a-In-Zn-O (cation ratio In:Zn = 2:1), H atom (neighbours In at 1.77 Å (which has 4 O), In at 2.40 Å (5 O); nearest O at 2.75 and 2.79 Å) at an O vacancy holding one H (charge -1; as H on metal; the missing O was bonded to 3 In and 1 Zn; nearest metals In at 1.8 Å, In at 2.3 Å, Zn at 2.7 Å, In at 3.7 Å and In at 3.8 Å) by r²SCAN (remark: such values missed their lab check, which had only other elements; a learned potential made the glass; it may ionize in a larger cell; metals trap two of the electrons, and in HSE06 such forms are almost never as stable as charge +1) → ²H quadrupolar coupling constant (C_Q) 0.049 MHz, quadrupolar asymmetry parameter η_Q 0.24
a-In-Ga-O (cation ratio In:Ga = 1:1), H atom (of a hydroxyl; nearest O at 1.016 and 1.54 Å; its O has Ga at 1.81 Å (which has 4 O), Ga at 1.90 Å (4 O)) at interstitial H (charge -1; as a hydroxyl; nearest metals Ga at 2.4 Å, Ga at 2.6 Å, Ga at 2.6 Å, In at 2.7 Å and In at 3.4 Å) by HSE06 on r2SCAN geometries (remark: such values missed their lab check, which had only other elements; a learned potential made the glass; metals trap two of the electrons, and in HSE06 such forms are almost never as stable as charge +1) → ²H quadrupolar coupling constant (C_Q) 0.154 MHz, quadrupolar asymmetry parameter η_Q 0.17
a-InGaZnO (In:Ga:Zn = 1:2:1), H atom (neighbours Ga at 1.60 Å (which has 4 O), Ga at 2.05 Å (3 O); nearest O at 2.67 and 2.71 Å) at an O vacancy holding one H (charge -1; as H on metal; the missing O was bonded to 1 In and 2 Ga; nearest metals Ga at 1.7 Å, Ga at 2.1 Å, Ga at 2.5 Å, In at 3.2 Å and In at 3.4 Å) by r²SCAN (remark: such values missed their lab check, which had only other elements; a learned potential made the glass; metals trap two of the electrons, and in HSE06 such forms are almost never as stable as charge +1; includes a lasting rearrangement of the glass) → ²H quadrupolar coupling constant (C_Q) 0.075 MHz, quadrupolar asymmetry parameter η_Q 0.12
a-In-Zn-O (cation ratio In:Zn = 1:2), H atom (neighbours Zn at 1.76 Å (which has 4 O), In at 1.91 Å (4 O); nearest O at 2.54 and 2.68 Å) at an O vacancy holding one H (charge -1; as H on metal; the missing O was bonded to 2 In and 2 Zn; nearest metals Zn at 1.9 Å, In at 1.9 Å, Zn at 2.4 Å, In at 2.6 Å and Zn at 3.0 Å) by r²SCAN (remark: such values missed their lab check, which had only other elements; a learned potential made the glass; it may ionize in a larger cell; metals trap two of the electrons, and in HSE06 such forms are almost never as stable as charge +1) → ²H quadrupolar coupling constant (C_Q) 0.034 MHz, quadrupolar asymmetry parameter η_Q 0.86
a-InGaZnO (In:Ga:Zn = 3:2:1), H atom (neighbours Ga at 1.58 Å (which has 3 O), Ga at 1.79 Å (3 O); nearest O at 2.39 and 2.62 Å; H at 2.17 Å) at an O vacancy holding two H (charge 0; as two H on metals; the missing O was bonded to 2 In and 2 Ga; nearest metals Ga at 1.6 Å, Ga at 1.9 Å, In at 2.9 Å, In at 3.4 Å and In at 3.5 Å) by LAK on r2SCAN geometries (remark: such values missed their lab check, which had only other elements; a learned potential made the glass; includes a lasting rearrangement of the glass) → ²H quadrupolar coupling constant (C_Q) 0.111 MHz, quadrupolar asymmetry parameter η_Q 0.11
amorphous Ga-Zn oxide (Ga:Zn = 1:2), H atom (neighbours Zn at 1.58 Å (which has 3 O), Zn at 1.96 Å (4 O); nearest O at 2.61 and 2.62 Å) at interstitial H (charge -1; as H on metal; nearest metals Zn at 1.6 Å, Zn at 2.0 Å, Zn at 2.7 Å, Zn at 2.9 Å and Zn at 3.0 Å) by HSE06 on r2SCAN geometries (remark: such values missed their lab check, which had only other elements; a learned potential made the glass; usually not the lowest form at this charge; includes a lasting rearrangement of the glass) → ²H quadrupolar coupling constant (C_Q) 0.056 MHz, quadrupolar asymmetry parameter η_Q 0.45
amorphous In2O3, H atom (of a hydroxyl; nearest O at 0.969 and 3.08 Å; its O has In at 2.21 Å (which has 6 O), In at 2.24 Å (6 O), In at 2.25 Å (6 O); H at 1.64 Å) at two interstitial H from a split H2 (charge 0; as one H on metal and a hydroxyl; the metals nearest to either H are In at 1.7 Å, In at 2.7 Å, In at 2.8 Å, In at 2.9 Å and In at 3.2 Å) by HSE06 on r2SCAN geometries (remark: such values missed their lab check, which had only other elements; a learned potential made the glass; includes a lasting rearrangement of the glass) → ²H quadrupolar coupling constant (C_Q) 0.286 MHz, quadrupolar asymmetry parameter η_Q 0.02
a-InGaZnO (In:Ga:Zn = 3:1:2), H atom (neighbours In at 1.83 Å (which has 4 O), Zn at 1.99 Å (4 O); nearest O at 2.49 and 2.53 Å) at an O vacancy with one H 2.8 Å away (charge -1; as H on metal; the missing O was bonded to 1 In, 1 Ga and 2 Zn; the metals nearest to the vacant site are Ga at 1.5 Å, In at 1.8 Å, Zn at 2.7 Å, Zn at 2.9 Å and Zn at 3.0 Å) by HSE06 on r2SCAN geometries (remark: such values missed their lab check, which had only other elements; a learned potential made the glass; it may ionize in a larger cell; metals trap two of the electrons, and in HSE06 such forms are almost never as stable as charge +1) → ²H quadrupolar coupling constant (C_Q) 0.041 MHz, quadrupolar asymmetry parameter η_Q 0.52